Crystal  Space group  Method  Remark  Mixing energy relative to TiO₂ and HfO₂ in the I41/amd structure [meV/atom]
ordered Hf₀.₅Ti₀.₅O₂  I4̄m2  DFT (PBE)  doubtful: it includes the strain energy of another functional's geometry  28.60